DFT results

Calculations on the band of the symmetric Mo-Cl stretch of Cl bonded to Mo (one mode per cell) at the reacting site before the step O-MoCl4* + BEt3 → O-MoEtCl3* + BEt2Cl (earlier: MoCl5 binds at O-H and loses Cl as HCl) on α-cristobalite SiO₂(101) surface with 4.9 single silanol groups per nm² (A_cell = 1.6 nm²) with DFT (PBEsol) yield a mean internuclear distance r of the bonds taking part in the stretch of 2.244 Å.